DFT results

Within r2SCAN ΔSCF on r2SCAN+rVV10 geometries, a C atom (in C5H12CuNO; bonded to 3 H and C) of the adsorbed product of the step O-H* + Cu(dmap)2 → O-Cu(dmap)* + Hdmap (dmap = 1-dimethylamino-2-propoxo) on α-cristobalite SiO₂ (101) with silanol number α_OH = 4.9 nm⁻² (single silanols) (areal coverage of 0.61 per square nanometer) (remark: its lab check passed, but had no case like this; the product may have lower forms) is found to have a C 1s BE (vs. E_vac of the adsorbate-free surface, one-point calibration to experiment) of 290.91 eV.